Computed values

When the etch step (*Si)SiH2F + HF(g) + H2O(g) → *SiH + H2O(g) + SiH2F2(g) (HF breaking the last Si-Si back bond, with H2O as the proton's relay) on Si(111), with one H on each top Si atom (1.15 nm² cell) is calculated with r2SCAN+rVV10, the Si–H distance of the newly created bond at the product geometry is 1.50 Å.